According to r²SCAN+rVV10, RbCaBi (space group P4/nmm) has a G-modulus of 10 GPa and a Young modulus of 24 GPa.

According to r²SCAN, Al5As3Se3 (space group Pmm2) has a G-modulus of 30 GPa and a Young modulus of 76 GPa.

At the r²SCAN level, CsAgO (space group I4/mmm) shows a G-modulus of 9 GPa and a Young modulus of 25 GPa.

At the r²SCAN+rVV10 level, Ba2BiSb2 (space group Immm) shows a G-modulus of 19 GPa and a Young modulus of 50 GPa.

According to r²SCAN, Ca3Pt4ZnAl6 (space group Immm) has a G-modulus of 45 GPa and a Young modulus of 114 GPa.

At the r²SCAN level, MgPd2Al (space group P4/mmm) shows a G-modulus of 44 GPa and a Young modulus of 119 GPa.

At the r²SCAN level, erbium tantalate (space group P2/c) shows a G-modulus of 79 GPa and a Young modulus of 203 GPa.

At the r²SCAN+rVV10 level, Eu3Tl2 (space group P4/mbm) shows a G-modulus of 16 GPa and a Young modulus of 42 GPa.